| Formula | Symmetry | Case | Theory | Local magnetic moment on Ag [μB] |
|---|---|---|---|---|
| nickel (Ni) | No. 225 | Ag impurity on the (111) surface, unreconstructed vicinal (557), A-type steps, 12.0 Å terraces, Ag substituting for a mid-terrace surface Ni atom, one per 7.3 Å of step length | DFT (PBEsol) | 0.0 |